Calculated properties

CdIn2Te2Se2 in P1
functional: r2SCAN+rVV10
mean atoms-in-molecules (AIM) basin volume for Cd: 23.2 Å^3
mean atoms-in-molecules (AIM) basin volume for In: 22.8 Å^3
mean atoms-in-molecules (AIM) basin volume for Te: 42.1 Å^3
mean atoms-in-molecules (AIM) basin volume for Se: 35.3 Å^3

YOs2Si2 in I4/mmm
functional: r²SCAN
mean atoms-in-molecules (AIM) basin volume for Y: 14.5 Å^3
mean atoms-in-molecules (AIM) basin volume for Os: 22.1 Å^3
mean atoms-in-molecules (AIM) basin volume for Si: 12.4 Å^3

Ba2PtP2 in C2/m
functional: r2SCAN+rVV10
mean atoms-in-molecules (AIM) basin volume for Ba: 26.7 Å^3
mean atoms-in-molecules (AIM) basin volume for Pt: 25.2 Å^3
mean atoms-in-molecules (AIM) basin volume for P: 26.7 Å^3

Mg3In in Pmmm
functional: r²SCAN
mean atoms-in-molecules (AIM) basin volume for Mg: 14.8 Å^3
mean atoms-in-molecules (AIM) basin volume for In: 45.8 Å^3